non-crystalline Ga₂O₃, Ga atom (neighbours O at 1.84, 1.84 and 1.85 Å; nearest metal Ga at 3.03 Å; 1.67 Å from the defect) with the most spin in its sphere at an O vacancy (charge +1; the missing O was bonded to 3 Ga; nearest metals Ga at 1.7 Å, Ga at 1.9 Å, Ga at 2.1 Å, Ga at 3.0 Å and Ga at 3.5 Å) by r²SCAN (remark: a learned potential made the glass; this form is never the stable one in HSE06) => s-like net spin within the atom's PAW radius 0.089 electrons, p-projected spin density integrated over the atomic PAW sphere 0.095 electrons, d-projected spin population within the atomic PAW sphere 0.010 electrons